First-principles data

compound & system & theory & remark & coverage-induced shift of the transition-state energy from its clean-surface value, both relative to the gas phase [eV] \\
\hline
the reaction Ta(CH3)3Cl2* → Ta(CH2)(CH3)2Cl2* + H* on Si-terminated TaSi2(10-12) precovered with 3.9 N(CH3)2 per nm² & 1.53 nm² cell & optB88-vdW//rev-vdW-DF2 & the same calculation in rev-vdW-DF2 missed its lab check on clean surfaces' barriers; the surface itself rearranges; the layer rearranges into a higher form than its reference, and a lower one may exist; getting through the layer probably has a higher barrier; it binds differently on the clean surface & 1.80 \\
H abstraction step Mo(N(CH3)2)4* → Mo(CH3NCH2)(N(CH3)2)3* + H* on molybdenum(110) at a CO precoverage of 9.1 nm⁻² & A = 1.75 nm² & r2SCAN+rVV10//rev-vdW-DF2 & the same calculation in rev-vdW-DF2 missed its lab check on clean surfaces' barriers; it binds differently on the clean surface & 1.27 \\
reaction Ir(EtCp)(cod)* → Ir(EtCp)* + cod* on Ir(111) precovered with 0.6 (EtCp) per nm² & 1.61 nm² cell, cod: 1,5-cyclooctadiene & RPBE//rev-vdW-DF2 & a lower path, on which other bonds change too, may exist; DFT didn't follow the whole path; it binds differently on the clean surface; the clean surface's value is doubtful & -0.21 \\
reaction NiCp(NO)* → Ni(NO)* + (Cp)* on Al/Ni-terminated NiAl(110) precovered with 10.7 H per nm² & A = 0.94 nm² & optB88-vdW//rev-vdW-DF2 & the same calculation in rev-vdW-DF2 missed its lab check on clean surfaces' barriers; the barrier may be too high, as the path starts above the reactants' lowest state; the saddle has no imaginary mode on a rigid slab; the layer rearranges into a higher form than its reference, and a lower one may exist; the clean surface was searched harder than the layer & 1.81 \\
reaction Ru(dmpd)2* + O* → Ru(dmpd)* + CH3C(CH2)CHC(CH2)(CH3)O* on Ru(10-15) precovered with 5.9 O per nm² & 1.69 nm² cell, dmpd: 2,4-dimethylpentadienyl & RPBE//rev-vdW-DF2 & the layer rearranges into a higher form than its reference, and a lower one may exist; the search may have missed a lower arrangement of the layer; DFT didn't follow the whole path; it binds differently on the clean surface; the clean surface's cell may differ in width; the clean surface's value is doubtful & 1.99 \\
the reaction HCHO* → CH2* + O* on Rh(111) precovered with 1.9 (Cp) per nm² & 1.57 nm² cell & optB88-vdW//rev-vdW-DF2 & the same calculation in rev-vdW-DF2 missed its lab check on clean surfaces' barriers; the clean surface's cell may differ in width & -0.03 \\
reaction Si2Cl6* → 2 SiCl3* on Si-terminated CoSi2(111) precovered with 0.7 iPr-dad per nm² & 1.49 nm² cell, iPr-dad: 1,4-diisopropyl-1,4-diazabutadiene & RPBE//rev-vdW-DF2 & only an estimate, as no saddle converged; the clean surface's cell may differ in width; the clean surface's value is doubtful & 0.21 \\
MoO2Cl2* → MoOCl2* + O* on Cl-precovered, Si-terminated Mo3Si(110) (7.4 Cl/nm²) & A = 1.35 nm² & RPBE//rev-vdW-DF2 & the layer rearranges into a higher form than its reference, and a lower one may exist & 2.44 \\
reaction TiBr4* + H* → TiBr3* + HBr* on Al-terminated γ-TiAl(110) precovered with 8.8 H per nm² & A = 1.37 nm² & optB88-vdW//rev-vdW-DF2 & the same calculation in rev-vdW-DF2 missed its lab check on clean surfaces' barriers; the layer rearranges into a higher form than its reference, and a lower one may exist; the path's real top is probably higher; only an estimate, as no saddle converged; the clean surface's value is doubtful & 0.65 \\
Si2Cl6* dissociation to 2 SiCl3* on the Si termination of NbSi2(10-12), precovered with 7.8 Cl per nm² & A = 1.53 nm² & r2SCAN+rVV10//rev-vdW-DF2 & the same calculation in rev-vdW-DF2 missed its lab check on clean surfaces' barriers; the surface itself rearranges; counts from the reactant's rearranged layer; the top may be too high, as its layer is in a higher form than the reactant's; the clean surface's value is doubtful; only an estimate, as no saddle converged & 4.84 \\
reaction Cu(acac)2* → Cu(acac)* + acac* on Al-terminated θ-CuAl2(001) precovered with 1.1 acac per nm² & 1.83 nm² cell, acac: acetylacetonate & optB88-vdW//rev-vdW-DF2 & the same calculation in rev-vdW-DF2 missed its lab check on clean surfaces' barriers; the saddle has no imaginary mode on a rigid slab; the clean surface's value is doubtful; it binds differently on the clean surface & -0.65 \\
the reaction SiH4* → SiH3* + H* on Co/Si-terminated CoSi(100) precovered with 3.4 CH2CHCH2 per nm² & 1.17 nm² cell & optB88-vdW//rev-vdW-DF2 & the same calculation in rev-vdW-DF2 missed its lab check on clean surfaces' barriers; the layer rearranges into a higher form than its reference, and a lower one may exist; the clean surface's value is doubtful & 0.36 \\
RuCl4* + Al* → RuCl3* + AlCl* on Al-terminated RuAl(100) with an Al precoverage of 14.9 per nm² & A = 1.07 nm² & RPBE//rev-vdW-DF2 & the layer is metastable; the clean surface's value is doubtful; the barrier may be too low, as DFT didn't follow the whole path; only an estimate, as no saddle converged; further bonds break past the saddle & 0.45 \\
cleavage of AlCl3* into AlCl2* and Cl* on Al3Sc(111) with Al/Sc termination and 3.0 preadsorbed Cp per nm² & A = 2.03 nm² & RPBE//rev-vdW-DF2 & the saddle has no imaginary mode on a rigid slab; the surface itself rearranges; may include a further rebuilding of the surface; the clean surface's cell may differ in width & 1.22 \\